Computed values

| Formula | Space group | System | Method | Formation energy [eV per atom] | measured |
|---|---|---|---|---|---|
| AuNi$_{4}$Sc | F$\bar{4}$3m | - | DFT-r2SCAN | -0.38 | - |
| Al15C8SbS8 | C2 | - | r2SCANh | -0.59 | - |
| Bi$_{2}$Mg$_{4}$O$_{9}$ | P$\bar{3}$c1 | - | DFT-r2SCAN | -2.05 | - |
| β-magnesium molybdate | - | - | DFT-HSE06 | -2.32 | formation enthalpy = -329.9 kcal/mol (298 K) |
| Ga$_{2}$O$_{7}$Si$_{2}$ | P2$_{1}$/c | - | r2SCAN+rVV10 | -2.62 | - |
| brannerite-type MnV2O6 | C2/m | - | r2SCAN+rVV10 | -2.50 | formation enthalpy = -477.9 kcal/mol (298 K, calorimetry) |
| Bi$_{2}$BrS$_{4}$Sb | C2/m | - | r2SCAN+rVV10 | -0.46 | - |
| TaNb3V4O20 | Pm | - | DFT-r2SCAN | -2.75 | - |
| BaGa$_{2}$O$_{3}$S | Imm2 | - | DFT-r2SCAN | -2.19 | - |
| Y3ZrO6 | R-3 | - | r2SCAN+rVV10 | -3.73 | - |
| wurtz-stannite Ag$_{2}$CdS$_{4}$Si | - | - | DFT-HSE06 | -0.58 | - |
| Li$_{4}$Mn$_{3}$Ni$_{3}$O$_{16}$W$_{2}$ | Cm | - | r2SCAN+U | -1.98 | - |
| AgInLi$_{2}$ | F$\bar{4}$3m | - | DFT-r2SCAN | -0.31 | - |
| KMnPO$_{4}$·H$_{2}$O | Pmn2$_{1}$ | - | r2SCAN+U | -2.08 | - |
| Li$_{4}$Mo$_{3}$O$_{8}$ | C2 | - | r2SCAN+U+rVV10 | -2.07 | - |
| Fe5Si | Immm | - | DFT-r2SCAN | -0.14 | - |
| Li$_{2}$Sn | Cmcm | - | DFT-r2SCAN | -0.38 | - |
| Al$_{3}$CoLu$_{2}$ | P6$_{3}$/mmc | - | DFT-r2SCAN | -0.51 | - |
| I$_{4}$LiY | P2/m | - | r2SCAN+D4 | -1.54 | - |
| InLu$_{2}$Ni$_{2}$ | Cmmm | - | DFT-r2SCAN | -0.54 | - |
| rutile-type tantalum(IV) oxide | - | - | DFT-r2SCAN | -2.81 | - |
| Pt$_{2}$SbSi$_{2}$ | P6$_{3}$/mmc | - | DFT-r2SCAN | -0.47 | - |
| Y2Fe14Ga3C2 | C2/m | - | DFT-r2SCAN | -0.11 | - |
| Bi3AuSe2 | I4/mmm | no spin | r2SCAN+rVV10 | -0.17 | - |